First-principles data

An N atom (bonded to 2 C and Zr, and to Si of the surface; one of 3 alike) of intact adsorbed ZrCp(NMe2)3 on bare CoSi2(111), ending in a Si-Co-Si trilayer (coverage 0.91 per nm²) was studied in r2SCAN ΔSCF on r2SCAN+rVV10 geometries (remark: not checked against measurements), where its N 1s core-level shift with respect to N bound to 2 C and Zr in gaseous ZrCp(NMe2)3 after adding the adsorbate-free surface's work function equals 1.39 eV, its initial-state part of the N 1s shift (relative to N bonded to 2 C and Zr in gaseous ZrCp(NMe2)3, after adding the adsorbate-free surface's work function) equals 3.46 eV and its final-state (screening) part of the N 1s shift (relative to N bonded to 2 C and Zr in gaseous ZrCp(NMe2)3, after adding the adsorbate-free surface's work function) equals -2.07 eV.
Within HSE06 ΔSCF on r2SCAN+rVV10 geometries, an N atom (in C4H12N2Sn, which has no bond to the surface; bonded to 2 C and Sn; one of 2 alike) of reacted Sn(NMe2)4 (split into C4H12N2Sn (with no bond to the surface), C2H6N (on Si) and C3H9N (with CH3 from the slab, with no bond to the surface)) on low-cristobalite SiO2 (101) facet carrying trimethylsilyloxy groups at 2.4/nm² and OH at 2.4/nm² (coverage 0.61 per nm²) (remark: not checked against measurements; one of several forms of this termination; other products may be lower) is found to have a N 1s core-level shift (CLS) referenced to N with 2 C and one Sn as bonded neighbors in the isolated Sn(NMe2)4 molecule of -1.55 eV.
Substitutional Hf on the Ga site (Hf_Ga) in hexagonal GaN (charge +1, atom: N with 3 Ga at 1.97 Å and 1 Hf at 2.04 Å, 2.0 Å from the defect) was studied in HSE06 ΔSCF on r2SCAN geometries (remark: such values missed their lab check), where its binding-energy shift of the N 1s photoemission peak from its position in the defect-free material equals 0.48 eV.
An N atom (bonded to 2 H and C, and to Mo of the surface) of intact adsorbed BuNH2 on clean Mo(110) (coverage 0.89 per nm²) was studied in RPBE ΔSCF on r2SCAN+rVV10 geometries (remark: not checked against measurements), where its core-level N 1s binding-energy shift (relative to N bonded to 2 H and C in gaseous BuNH2, after adding the adsorbate-free surface's work function) equals -0.30 eV.
The vacancy-N pair (V_O–N_O) in monoclinic HfO2 (charge +1, on the O site with 3 Hf at 2.04 to 2.14 Å and the O site with 4 Hf at 2.14 to 2.25 Å, atom: N with 4 Hf at 2.07 to 2.29 Å and 1 O at 2.64 Å, part of the defect) was studied in r2SCAN ΔSCF (remark: such values missed their lab check), where its N 1s core-level shift with respect to N_O in the -1 charge state equals 0.95 eV, its N 1s BE shift due to initial-state effects, relative to the N-on-O defect at q = -1 equals 1.01 eV and its final-state component of the N 1s CLS (vs. N_O with q = -1) equals -0.06 eV.
An N atom (in C6H18HfN3; bonded to 2 C and Hf) of the adsorbed product of the step Hf(NMe2)4 → Hf(NMe2)3* + NMe2* on clean W(110) (coverage 0.88 per nm²) was studied in r2SCAN ΔSCF on r2SCAN+rVV10 geometries (remark: not checked against measurements; the product may have lower forms; the hole is probably overscreened in this small cell; a charge-transfer final state, so the main line may lie higher), where its work-function-corrected N 1s BE shift (adsorbate-free surface Φ added) relative to N bonded to 2 C and Hf in gas-phase TDMAHf equals 0.07 eV and its final-state (screening) part of the N 1s shift (relative to N bonded to 2 C and Hf in gaseous Hf(NMe2)4, after adding the adsorbate-free surface's work function) equals -1.72 eV.
Within HSE06 ΔSCF on r2SCAN geometries, the vacancy-Ga pair (V_N–Ga_Al) in wurtzite AlN (P63mc, #186) (charge -1, atom: N with 3 Al at 1.86 to 1.87 Å and 1 Ga at 2.04 Å, 2.0 Å from the defect) (remark: such values missed their lab check) is found to have a binding-energy shift of the N 1s photoemission peak from its position in the defect-free material of -0.85 eV.
An N atom (in C4H14N3Zr; bonded to 2 H and Zr; accepting an H bond from N) of the adsorbed product of the step N-Zr(NMe2)3* + NH3 → N-Zr(NH2)(NMe2)2* + HNMe2 (earlier: Zr(NMe2)4 binds at N-H and loses NMe2 as HNMe2) on β-Si3N4(0001) with 6.0 NH2 and 6.0 NH per nm² (coverage 0.67 per nm²) was studied in PBEsol ΔSCF on r2SCAN+rVV10 geometries (remark: not checked against measurements; the product may have lower forms), where its ΔE_B(N 1s) relative to N bound to 3 H in NH3(g) equals -4.39 eV.
An N atom (bonded to H, C and N, and to Ni of the surface) of intact adsorbed benzotriazole on bare NiSi(010), in the setting Pnma, whose b is the shortest axis (coverage 0.89 per nm²) was studied in RPBE ΔSCF on r2SCAN+rVV10 geometries (remark: not checked against measurements; the thin slab distorts; the surface is metastable, as it has a lower form), where its core-level N 1s binding-energy shift (relative to N bonded to H, C and N in gaseous benzotriazole, after adding the adsorbate-free surface's work function) equals -1.84 eV.
Within r2SCAN ΔSCF, substitutional Al on the Si site (Al_Si) in sinoite (Si2N2O) (charge -1, atom: N with 2 Si at 1.68 Å and 1 Al at 1.83 Å, 1.8 Å from the defect) (remark: such values missed their lab check) is found to have a binding-energy shift of the N 1s photoemission peak from its position in the defect-free material of -1.59 eV, a N 1s BE shift due to initial-state effects, relative to the perfect lattice of -1.59 eV and a final-state contribution to the N 1s core-level shift relative to the perfect crystal of 0.00 eV.
An N atom (in C8H24N4Ta; bonded to 2 C and Ta) of the adsorbed product of the step Ta(NMe2)5 → Ta(NMe2)4* + NMe2* on bare Ru(0001) (coverage 0.99 per nm²) was studied in PBEsol ΔSCF on r2SCAN+rVV10 geometries (remark: not checked against measurements; the product may have lower forms; the hole is probably overscreened in this small cell; a charge-transfer final state, so the main line may lie higher), where its ΔE_B(N 1s) relative to the site-averaged E_B of N bound to 2 C and Ta in PDMAT vapor, after adding the adsorbate-free surface's work function equals 0.50 eV.
An N atom (in N2, which has no bond to the surface; bonded to N; one of 2 alike) of reacted N2O (split into N2 (with no bond to the surface) and O (on Si)) on 2×1-reconstructed Si(100) slab with both atoms of every dimer singly Cl-terminated (coverage 0.85 per nm²) was studied in r2SCAN ΔSCF on r2SCAN+rVV10 geometries (remark: not checked against measurements; other products may be lower; less sure, as electrons probably drifted into a level that the hole pulls down; a charge-transfer final state, so the main line may lie higher), where its N 1s core-level shift (CLS) from N bonded to N in the free N2O molecule equals -1.80 eV and its final-state part of ΔBE(N 1s) vs. N bonded to N in N2O(g) equals -1.95 eV.